{"formula": "Ga₄Au₂PtCa", "sg": "#166", "xc": "r²SCAN", "imaginary dielectric function ε2 (interband only) at 3 eV": 9.0, "imaginary dielectric function ε2 (interband only) at 5 eV": 7.3}
{"formula": "Zr5InSb3", "sg": "P63/mcm", "xc": "r²SCAN", "imaginary dielectric function ε2 (interband only) at 3 eV": 13, "imaginary dielectric function ε2 (interband only) at 5 eV": 13}